First-principles data

tetragonal CoAg₂Cu in P4/mmm, no. 123 by BEEF-vdW → volume 15.2 Å³/atom